1. monoclinic Cu2CdSnSe3Te in #8, substitutional Ni on the Cu site, doped with 25% nickel: CAM-B3LYP (remark: doubtful) calculated widest DOS gap near the Fermi level EF 2.761 eV